Simulation summary

r2SCAN+D3(BJ) run on Zr2TiSSe5 (space group Cm, monoclinic), uniaxial [010] strain of -1% finished: mean atomic volume = 23.7 Å^3/atom
DFT (PBEsol) run on niobium tungsten molybdenum germanide NbWMo2Ge8 (space group Pmmm, orthorhombic), uniaxial [100] strain of -1% finished: mean atomic volume = 15.1 Å^3/atom
PBE+D3(BJ) run on Ag5F3I2 (space group Immm, orthorhombic), pressure: 1.5 GPa finished: mean atomic volume = 18.8 Å^3/atom
Tersoff (force field) run on Ge2Si3 (space group R-3m, rhombohedral) finished: mean atomic volume = 21.0 Å^3/atom